DFT results

A neutral Te-on-Mn antisite in MnBi2Te4 (space group R-3m) (28-atom cell, from the pure elements) was studied in PET-OMat-S (machine-learned potential) (remark: doubtful: it includes the strain energy of another functional's geometry), where its formation energy equals 1.4 eV.